DFT results

| Crystal | Space group | Case | Theory | Remark | Result |
|---|---|---|---|---|---|
| pair of neutral C and Cd atoms in vacuum | - | different orbitals for different spins, lowest state found | scalar-relativistic r2SCAN | - | ⟨S²⟩ at 0.45 Å 2.01; ⟨S²⟩ at 0.5 Å 2.01; ⟨S²⟩ at 0.6 Å 2.02; ⟨S²⟩ at 0.7 Å 2.01; ⟨S²⟩ at 0.8 Å 2.01; ⟨S²⟩ at 0.9 Å 2.01 |
| gas-phase dissociation ZnMePh → ZnPh + CH3 | - | - | PBE0-D3(BJ)//ωB97X-D3(BJ) | not checked against measurements | bond dissociation energy at 0 K 3.04 eV |
| surface reaction cyclo[CH₂CH₂CHCHCH](ads) → CpH(ads) + H(ads) on Mo₃Si(110) with Si termination | - | - | rev-vdW-DF2 | this method missed its lab check | activation energy from the adsorbed reactant 0.79 eV |
| hydroxylated m-HfO₂(001) at a bridging OH coverage of 7.6 nm⁻² | - | C atom (in C9H24HfN3; bonded to 2 H, N and C; one of 3 alike) of the adsorbed product of the step O-H* + Hf(NEtMe)4 → O-Hf(NEtMe)3* + HNEtMe, adsorbed at an areal density of 0.95/nm² | HSE06 ΔSCF on r2SCAN+rVV10 geometries | not checked against measurements; the product may have lower forms | ΔBE(C 1s) vs. gas-phase TEMAHf (reference C bonded to 2 H, N and C) -0.46 eV |
| metal–ligand bond scission on Ir(111) (Ir(cyclo[C(CH₂)CHCHCHCH])(cod)* → Ir(cod)* + cyclo[C(CH₂)CHCHCHCH]*) | - | cod: 1,5-cyclooctadiene | harmonic transition-state theory on r2SCAN+rVV10//rev-vdW-DF2 | the same calculation in rev-vdW-DF2 missed its lab check on barriers | base-10 logarithm of the forward reaction rate constant in s⁻¹ at 200 °C 8.5; base-10 logarithm of the forward reaction rate constant in s⁻¹ at 300 °C 9.4; base-10 logarithm of the forward reaction rate constant in s⁻¹ at 400 °C 10.0; log10 of the reverse reaction rate per site in s⁻¹ at unit coverages and 300 °C 3.5 |
| ligand redistribution IrF₆(g) + SiH₂I₂(g) → IrF₅I(g) + SiH₂FI(g) | - | - | ωB97M-V//ωB97X-D3(BJ) | - | quantum tunnelling correction factor at 100 °C from the Eckart model for the highest transition state 1; quantum tunnelling correction factor at 200 °C from the Eckart model for the highest transition state 1; quantum tunnelling correction factor at 300 °C from the Eckart model for the highest transition state 1; quantum tunnelling correction factor at 400 °C from the Eckart model for the highest transition state 1 |
| tetragonal germanium oxide | - | V_{Ge}–F_{O} pair, charge-state-specific ground-state geometry | HSEsol | not checked against measurements | (2−/3−) thermodynamic transition level above the valence band edge 1.71 eV; pressure derivative of the (-2/-3) level position above the valence-band maximum 9 meV/GPa; pressure coefficient of EC − ε(-2/-3) 43 meV/GPa |
| amorphous Si₄₀C₄₄H₆₀ (SiC:H, [H] = 42 at.%) | - | reaction Si-H + HF → Si-F + H2 of one molecule with one Si-H bond, one representative 1.49 Å bond, attacked Si coordinated by 2 H and 2 C, leaving H by 1 Si | r2SCAN+rVV10 | this method missed its lab check on reaction energies; the glass is a bond-switching model | ΔG_rxn (25 °C, gas-phase byproduct, each gas at 1 bar) -1.37 eV; ΔG_rxn (400 °C, gas-phase byproduct, each gas at 1 bar) -1.29 eV; ΔG_rxn (900 °C, gas-phase byproduct, each gas at 1 bar) -1.20 eV |
| bare Ge(100) p(2×2) surface with tilted dimers | - | C atom (in CH3; bonded to 3 H, and to Ge of the surface) of reacted InMe3 (split into C2H6In (on Ge) and CH3 (on Ge)), adsorbed at an areal density of 0.78/nm² | PBEsol ΔSCF on r2SCAN+rVV10 geometries | its lab check passed, but had no case like this; other products may be lower | C 1s binding energy (referenced to the vacuum level of the adsorbate-free surface, calibrated to one measured line) 288.60 eV |
| solution-phase equilibrium [Cd(H₂O)₇]²⁺ ⇌ [Cd(OH)(H₂O)₅]⁺ + H⁺ + H₂O (solvent: water) | - | - | r2SCAN-D4/SMD//B3LYP-D4 with no outer waters and a literature proton hydration energy | the same calculation in ωB97M-V/SMD missed its lab check; the method's mean absolute error on like measurements is 4.0 log units | negative base-10 logarithm of the acid dissociation constant at 25 °C 9.4 |
| diamond cubic elemental silicon | Fd3̄m, #227 | Hᵢ–Ge_{Si} pair, charge +1, atom: Ge with 1 H at 1.66 Å and 3 Si at 2.38 Å, part of the defect | r2SCAN ΔSCF | such values missed their lab check; one k-point can split like atoms by about 0.3 eV; less sure, as charge may have moved towards the hole | ΔEB(Ge 2p) relative to Ge_Si (q = 0) 1.00 eV; final-state relaxation contribution to the Ge 2p BE shift (reference: Ge on the Si sublattice at charge 0) -0.01 eV |
| 4H-SiC | P63mc | vacancy of C, 4H polytype, charge 0, on the C site with 4 Si at 1.89 Å, atom: C with 4 Si at 1.89 to 1.98 Å, 3.0 Å from the defect | r2SCAN meta-GGA | the vacancy's electrons may be shared out unevenly | ground-state q_Bader(C) -2.64 e; change in C Bader charge relative to the perfect crystal 0.09 e |
| freestanding (100)-oriented film of rocksalt AlN (Fm-3m, 8 cation layers thick) | - | zero adsorbate coverage | LDA on r2SCAN+rVV10 geometries | not checked against measurements | γ_surf (mean of both faces) 1.71 J/m2; ΔE vs. bulk WZ (P63mc) 404.5 meV per cation; energy of the crystal that it was cut from relative to the bulk wurtzite (P63mc) phase 188.1 meV per cation; abs. face-to-face vacuum-level offset 0.00 eV |
| Ni₅Al₃ | Cmmm, #65 | point defect V_{Ni}, Wyckoff multiplicity 4, point symmetry 2mm, axes chosen so that b > a | r2SCAN + dilute-defect thermodynamics | this method missed its lab check on diffusion in compounds | apparent activation energy of defect formation at 300 °C in the perfectly stoichiometric compound 1.07 eV; effective formation energy at 300 °C with 0.2 at.% excess Al 0.91 eV; effective formation energy at 300 °C with 0.2 at.% excess Ni 1.23 eV |
| hexagonal cadmium(II) selenide | - | point defect As_{Cd} | DD-RSH-CAM | a charge may not be stable | 0–0 transition energy for electron capture starting from charge state +2 1.70 eV; relaxation energy for electron capture in charge state +2 0.41 eV; mean phonon energy ħω for electron capture at q = +2 23 meV; HR factor S, lower limit (e⁻ capture, charge state +2) 17.5; classical electron capture barrier ΔEb (initial charge +2) 1.00 eV; luminescence peak if a centre of charge +2 captures an electron radiatively 1.28 eV |
| lone O atom on a single substrate-free layer of pristine 2D h-BN | - | - | rev-vdW-DF2 on r2SCAN+rVV10 geometries | r2SCAN+rVV10 missed the one such barrier measured; bonds of the sheet break open; the atom probably desorbs more easily than it passes; partly strain, at r2SCAN+rVV10's lattice constant | permeation barrier across the sheet relative to the landing site 3.57 eV |
| conversion of C₆H₆* and O* to OH* and cyclic CCHCHCHCHCH* on molybdenum (111) | - | - | r2SCAN+rVV10//rev-vdW-DF2 | the same calculation in rev-vdW-DF2 missed its lab check | Ea relative to separately adsorbed reactants 1.29 eV |
| AlCl_ads on rhodium (111) | - | - | RPBE//rev-vdW-DF2 | the same calculation in rev-vdW-DF2 missed its lab check on binding energies | Gibbs adsorption energy within the harmonic approximation at 200 °C and 10 Pa -1.69 eV; Gibbs adsorption energy within the harmonic approximation at 300 °C and 10 Pa -1.46 eV; Gibbs adsorption energy within the harmonic approximation at 400 °C and 10 Pa -1.23 eV |
| CCHCH(C)O_ads on ruthenium (0001) | - | - | r2SCAN+rVV10//rev-vdW-DF2 | the same calculation in rev-vdW-DF2 missed its lab check | ΔE_form with CH₄, H₂O and H₂ gases as the energy reference 4.91 eV |
| low-density non-crystalline InGaZnO₄ (mass density 5.53 g/cm³) | - | O atom (bonded to 3 In and 1 Zn; 3.28 Å from the defect) at interstitial H (charge +1; as a hydroxyl; nearest metals Zn at 2.5 Å, In at 2.6 Å, In at 2.6 Å, In at 2.7 Å and Ga at 2.9 Å) | r2SCAN meta-GGA | not checked against measurements; a learned potential made the glass; without the cell's charged background, about 0.2 eV higher per unit of positive charge; with the core hole its sign may differ | initial-state O 1s binding energy relative to the average for oxygen in the defect-free film 0.25 eV; ΔEB(O 1s, initial state) with respect to the same site in the defect-free cell 0.07 eV |
| SiOCH, modeled as methylated amorphous SiO₂ with 2.8 Si-CH₃ and 1.4 OH per nm² | - | MoO2Cl2 adsorbed on a full inhibitor layer of acetic acid (bound by AcOH + OH* → C2H3O2* + H2O; 0.7 per nm²), 1.45 nm² surface unit cell, gas-phase pressure of 10 Pa | transition-state theory on HSE06-D3(BJ)//r2SCAN+rVV10 | not checked against measurements; one patch of a glass that a learned potential made; the slab may have a lower form; with estimated vibrations | log10 of the equilibrium fractional coverage by the intact molecule at 400 °C, ignoring reactions -8.5 |
| Ta2AlC | P63/mmc | Co on C's site | optB86b-vdW on r2SCAN geometries | not checked against measurements | E_sol(Co), μ_Co = E_bulk(Co), μC = E(diamond) 4.65 eV |
| tantalum monocarbide (TaC) | Fm3̄m, #225 | migration of the platinum interstitial | r2SCAN meta-GGA | - | Bader charge of Pt in the lowest-energy configuration -1.19 e; local magnetic moment on Pt in the most stable configuration 0.0 μB; relaxation volume in the lowest-energy state 24.6 Å^3; d_min(Pt-C) in the lowest-energy configuration 2.03 Å; d_min(Pt-Ta) in the lowest-energy configuration 2.49 Å |
| wurtzite indium(III) nitride | - | point defect O_{N}, Δμi = 0 for all elements, relative to the elemental phases | rev-vdW-DF2 with HSE06 band edges | an unsure finite-size correction; not checked against measurements | energy of defect formation with the Fermi level at the gap centre -3.82 eV; q minimizing the formation energy E_f(q) at EF = Eg/2 above the VBM 1 e |